Simulation summary

Calculations on a C atom (bonded to 2 H, N and C; C-N 1.47 Å, C-C 1.52 Å; one of 3 alike) of intact adsorbed Hf(NEtMe)4 on uncovered (0001) face of ruthenium (coverage 0.63 × 10¹⁴ cm⁻²) with PBEsol ΔSCF on r²SCAN+rVV10 geometries (remark: not checked against measurements) yield a core-level C 1s binding-energy shift (relative to C bonded to 2 H, N and C in gaseous Hf(NEtMe)4, after adding the adsorbate-free surface's work function) of -0.33 eV.
With PBEsol ΔSCF on r²SCAN+rVV10 geometries, we obtain for a C atom (in C6H10; bonded to 2 C, and to Si of the surface) of reacted 3-hexyne (turned into C6H10Cl (with Cl from the slab, on Si)) on Cl-terminated Si(100)-(2×1) (one Cl per dimer atom) (coverage 0.85 × 10¹⁴ cm⁻²) (remark: not checked against measurements; other products may be lower) a core-level C 1s binding-energy shift (relative to C bonded to 2 C in gaseous hexyne) of -0.58 eV.
Calculations on a C atom (in C6H15HfO3; bonded to 3 H and C; one of 4 alike) of the adsorbed product of the step O-Hf(OiPr)3* + H2O → O-Hf(OH)(OiPr)2* + iPrOH (earlier: Hf(OiPr)4 monomer binds at O-H and loses OiPr as iPrOH) on α-cristobalite SiO2(101) with 4.9 Q³ silanols/nm² (coverage 0.61 × 10¹⁴ cm⁻²) with r²SCAN ΔSCF on r²SCAN+rVV10 geometries (remark: not checked against measurements; the product may have lower forms) yield a core-level C 1s binding-energy shift (relative to C bonded to 3 H and C in gaseous Hf(OiPr)4) of -0.12 eV, an initial-state part of the C 1s shift (relative to C bonded to 3 H and C in gaseous Hf(OiPr)4) of 0.51 eV and a final-state (screening) part of the C 1s shift (relative to C bonded to 3 H and C in gaseous Hf(OiPr)4) of -0.63 eV.
Calculations on a C atom (in C6H16HfN2; bonded to 3 H and C; C-C 1.52 Å) of the adsorbed product of the step O-H* + O-Hf(NEtMe)3* → (O)2Hf(NEtMe)2* + HNEtMe (earlier: Hf(NEtMe)4 binds at O-H and loses NEtMe as HNEtMe) on hydroxylated monoclinic HfO2(-111), with 2.3 terminal OH and 2.3 bridging OH per nm² (coverage 0.76 per nm²) with PBEsol ΔSCF on r²SCAN+rVV10 geometries (remark: not checked against measurements; the product may have lower forms) yield a core-level C 1s binding-energy shift (relative to C bonded to 3 H and C in gaseous Hf(NEtMe)4) of -0.19 eV.
With r²SCAN ΔSCF on r²SCAN+rVV10 geometries, we obtain for a C atom (bonded to H, 2 C and Ru; one of 2 alike) of intact adsorbed RuCp2 on uncovered (110) face of molybdenum (coverage 0.89 × 10¹⁴ cm⁻²) (remark: not checked against measurements; partly dissociated, with a bond stretched by over 18%) a core-level C 1s binding-energy shift (relative to C bonded to H, 2 C and Ru in gaseous RuCp2, after adding the adsorbate-free surface's work function) of -1.27 eV, an initial-state part of the C 1s shift (relative to C bonded to H, 2 C and Ru in gaseous RuCp2, after adding the adsorbate-free surface's work function) of 1.03 eV and a final-state (screening) part of the C 1s shift (relative to C bonded to H, 2 C and Ru in gaseous RuCp2, after adding the adsorbate-free surface's work function) of -2.30 eV.
Calculations on a C atom (in C9H24HfN3; bonded to 3 H and N; C-N 1.46 Å; one of 2 alike) of the adsorbed product of the step N-H* + Hf(NEtMe)4 → N-Hf(NEtMe)3* + HNEtMe on β-Si3N4(0001) slab terminated by 6.0 NH2 and 6.0 NH per square nanometer of surface (coverage 0.67 × 10¹⁴ cm⁻²) with r²SCAN ΔSCF on r²SCAN+rVV10 geometries (remark: not checked against measurements; the product may have lower forms) yield a core-level C 1s binding-energy shift (relative to C bonded to 3 H and N in gaseous Hf(NEtMe)4) of -1.58 eV, an initial-state part of the C 1s shift (relative to C bonded to 3 H and N in gaseous Hf(NEtMe)4) of -0.82 eV and a final-state (screening) part of the C 1s shift (relative to C bonded to 3 H and N in gaseous Hf(NEtMe)4) of -0.76 eV.
Calculations on a C atom (in C13H17HfO; bonded to 3 H and O) of the adsorbed product of the step O-H* + Hf(MeCp)2Me(OMe) → O-Hf(MeCp)2(OMe)* + CH4 on hydroxylated (0001) surface of α-Al2O3 with a bridging OH density of 15.3 nm⁻² (coverage 0.73 × 10¹⁴ cm⁻²) with r²SCAN ΔSCF on r²SCAN+rVV10 geometries (remark: not checked against measurements; the product may have lower forms) yield a core-level C 1s binding-energy shift (relative to C bonded to 3 H and O in gaseous Hf(MeCp)2Me(OMe)) of -1.21 eV, an initial-state part of the C 1s shift (relative to C bonded to 3 H and O in gaseous Hf(MeCp)2Me(OMe)) of -0.35 eV and a final-state (screening) part of the C 1s shift (relative to C bonded to 3 H and O in gaseous Hf(MeCp)2Me(OMe)) of -0.86 eV.
With PBEsol ΔSCF on r²SCAN+rVV10 geometries, we obtain for a C atom (bonded to 3 H and C; one of 2 alike) of intact adsorbed Ru(EtCp)2 on bare amorphous InGaZnO4 substrate (coverage 0.86 × 10¹⁴ cm⁻²) (remark: not checked against measurements; one small patch, and a learned potential made the glass; a bond of the surface opens) a core-level C 1s binding-energy shift (relative to C bonded to 3 H and C in gaseous Ru(EtCp)2) of 0.61 eV.
With PBEsol ΔSCF on r²SCAN+rVV10 geometries, we obtain for a C atom (in C4H10AlO; bonded to H, O and 2 C) of reacted AlMe2(OiPr) (split into C4H10AlO (on W) and CH3 (on W)) on uncovered (110) face of tungsten (coverage 0.88 × 10¹⁴ cm⁻²) (remark: not checked against measurements; other products may be lower) a core-level C 1s binding-energy shift (relative to C bonded to H, O and 2 C in gaseous AlMe2(OiPr), after adding the adsorbate-free surface's work function) of -0.43 eV.